Formula  System  Method  Remark  Minimum bond length from adsorbed-species nitrogen to surface rhodium [angstrom]  d(N–O) in the adsorbate [angstrom]
NO on O-precovered Rh(111) (9.9 O/nm²)  supercell area of 1.01 nm²  rev-vdW-DF2  the layer rearranges into a higher form than its reference, and a lower one may exist; the search may have missed a lower arrangement of the layer  2.06  1.19